Calculated properties

Q: What does r2SCAN give for InGaAl2S4Se2 in Cm (remark: doubtful: it includes the strain energy of another functional's geometry)?
A: The energy of mixing from InAlS2Se and GaAlS2Se in the Cmc21 structure is 6.006 meV/atom.